First-principles data

1. Ge5Se6 (C2/m): DFT-r2SCAN states at the Fermi level 0.38 per eV per atom
2. tetragonal GeAs: DFT-r2SCAN states at the Fermi level 0.24 per eV per atom
3. MnRh4In3 (P4/mmm): DFT-r2SCAN states at the Fermi level 0.19 per eV per atom
4. Pd6RhV2 (#12): DFT-r2SCAN states at the Fermi level 0.93 per eV per atom
5. In2Rh3Mn (#65): DFT-r2SCAN states at the Fermi level 0.21 per eV per atom
6. Mg4PtCu (I422): DFT-r2SCAN states at the Fermi level 0.36 per eV per atom
7. Y5Co2Zn (I4/mcm): DFT-r2SCAN states at the Fermi level 0.77 per eV per atom
8. Mg17IrAl11 (Cm): DFT-r2SCAN states at the Fermi level 0.32 per eV per atom